First-principles data

At the LDA level, polar orthorhombic (Pca21) ZrO2 with Er on 6.25% of the cation sites and compensating vacancies on 1.56% of the O sites ((111) film at 0% biaxial strain, one quasi-random Zr30Er2O63 cell, single domain, axis 1 the long one and 3 along the polarization as counted from fluorite) (remark: not checked against measurements) shows a substrate-clamped piezoelectric constant d$_{33}$,f in the out-of-plane direction of -1.16 pm/V.

According to r²SCAN, an In atom (bonded to 6 O at 2.14 to 2.29 Å) in amorphous In-Ga-Zn oxide (In:Ga:Zn = 2:1:1) (defect-free, quenched sample 5) (remark: such values missed their lab check, which had only other elements; a learned potential made the glass; the sign means little, as η is near 1) has a QCC C_Q for In-115 of 92 MHz and an electric field gradient asymmetry parameter of 1.